r2SCAN+rVV10 predicts that ZrWO4 (No. 2) has a formation energy of -2.86 eV per atom.